First-principles data

When the 10 non-hydroxyl O atoms (those within 4 Å of the defect) at interstitial H (charge -1; as a hydroxyl; nearest metals Ga at 2.4 Å, Zn at 2.4 Å, Zn at 2.7 Å, Zn at 3.1 Å and Zn at 3.2 Å) in amorphous Ga-Zn oxide (Ga:Zn = 1:1) is calculated with DFT-r2SCAN (remark: not checked against measurements; a learned potential made the glass; metals trap two of the electrons, and in HSE06 such forms are almost never as stable as charge +1; includes a lasting rearrangement of the glass; without the cell's charged background, about 0.2 eV higher per unit of positive charge), the mean initial-state ΔE_B(O 1s) relative to the same atoms with no defect is -0.12 eV.

When the 16 O atoms (those within 4 Å of the defect) at an O vacancy holding two H (charge 0; as two H on metals; the missing O was bonded to 1 In and 3 Zn; nearest metals Zn at 2.1 Å, Zn at 2.1 Å, Zn at 2.3 Å, In at 2.3 Å and Zn at 3.2 Å) in amorphous ternary oxide containing indium and zinc in a mole ratio of 1 to 3 is calculated with DFT-r2SCAN (remark: not checked against measurements; a learned potential made the glass), the mean initial-state ΔE_B(O 1s) relative to the same atoms with no defect is 0.01 eV.

We ran DFT-r2SCAN on the 11 non-hydroxyl O atoms (those within 4 Å of the defect) at interstitial H (charge -1; as a hydroxyl; nearest metals Zn at 2.5 Å, Zn at 2.5 Å, In at 2.6 Å, In at 2.9 Å and In at 3.0 Å) in amorphous In-Ga-Zn oxide (In:Ga:Zn = 4:2:3) (remark: not checked against measurements; a learned potential made the glass; it may ionize in a larger cell; metals trap two of the electrons, and in HSE06 such forms are almost never as stable as charge +1; without the cell's charged background, about 0.2 eV higher per unit of positive charge) and found that its mean initial-state ΔE_B(O 1s) relative to the same atoms with no defect is -0.07 eV.

When the 16 non-hydroxyl O atoms (those within 4 Å of the defect) at an O vacancy holding two H (charge +2; as one H on metal and a hydroxyl; the missing O was bonded to 4 In; nearest metals In at 2.1 Å, In at 2.2 Å, In at 2.7 Å, In at 3.1 Å and In at 3.5 Å) in amorphous ternary oxide containing indium and zinc in a mole ratio of 2 to 1 is calculated with DFT-r2SCAN (remark: not checked against measurements; a learned potential made the glass; without the cell's charged background, about 0.2 eV higher per unit of positive charge), the mean initial-state ΔE_B(O 1s) relative to the same atoms with no defect is 0.18 eV.

When the 11 O atoms (those within 4 Å of the defect) at an O vacancy (charge 0; the missing O was bonded to 2 Ga and 2 Zn; nearest metals Ga at 1.5 Å, Zn at 1.8 Å, Zn at 1.9 Å, Ga at 2.4 Å and Zn at 3.5 Å) in a-InGaZnO4 obtained at a quenching rate of 3 K ps⁻¹ is calculated with DFT-r2SCAN (remark: not checked against measurements; a learned potential made the glass), the mean initial-state ΔE_B(O 1s) relative to the same atoms with no defect is -0.01 eV.

We ran DFT-r2SCAN on the 10 non-hydroxyl O atoms (those within 4 Å of the defect) at interstitial H (charge -1; as a hydroxyl; nearest metals Zn at 2.5 Å, Zn at 2.6 Å, Zn at 2.6 Å, In at 2.9 Å and In at 2.9 Å) in amorphous In-Ga-Zn oxide (In:Ga:Zn = 5:1:3) (remark: not checked against measurements; a learned potential made the glass; metals trap two of the electrons, and in HSE06 such forms are almost never as stable as charge +1; includes a lasting rearrangement of the glass; without the cell's charged background, about 0.2 eV higher per unit of positive charge) and found that its mean initial-state ΔE_B(O 1s) relative to the same atoms with no defect is -0.04 eV.

We ran DFT-r2SCAN on the 11 O atoms (those within 4 Å of the defect) at an O vacancy (charge +2; the missing O was bonded to 2 In and 2 Zn; nearest metals In at 2.0 Å, In at 2.2 Å, Zn at 2.7 Å, Zn at 3.2 Å and Zn at 3.7 Å) in amorphous oxide with a metal composition of In:Ga:Zn = 1:3:2 (remark: not checked against measurements; a learned potential made the glass; without the cell's charged background, about 0.2 eV higher per unit of positive charge) and found that its mean initial-state ΔE_B(O 1s) relative to the same atoms with no defect is 0.08 eV.

We ran PBEsol on r2SCAN geometries on the model's 72 O atoms bonded to two Hf and two Zr in the orthorhombic Hf0.5Zr0.5O2 in a stack of orthorhombic Hf0.5Zr0.5O2 sandwiched between two TiN(111) electrodes with 5.6 extra O/nm² (remark: atoms' shifts narrowly missed their lab check; one small model of the interface; the oxide has a head-to-head domain wall; the shift's zero is unsure by a few tenths of an eV) and found that its mean initial-state O 1s binding-energy shift (relative to the mean line 3 to 5.5 Å from the metal in the orthorhombic Hf0.5Zr0.5O2) is 0.13 eV, its lowest initial-state O 1s binding-energy shift (relative to the mean line 3 to 5.5 Å from the metal in the orthorhombic Hf0.5Zr0.5O2) is -0.39 eV and its highest initial-state O 1s binding-energy shift (relative to the mean line 3 to 5.5 Å from the metal in the orthorhombic Hf0.5Zr0.5O2) is 0.58 eV.